Task: estimate the r²SCAN+rVV10 result for the reaction CH3* + H* → CH4(g) (recombinative desorption) at two bonded surface atoms (Sc-CH3 and N-H) on otherwise clean GaN(10-10) surface (1.32 nm² surface cell).
Answer: Bader charge of the reacting Sc atom at the transition state 1.91 e, Bader charge of the reacting N atom at the transition state -1.60 e, Bader charge of the reacting H atom at the transition state 0.34 e and Bader charge of the reacting C atom at the transition state -0.45 e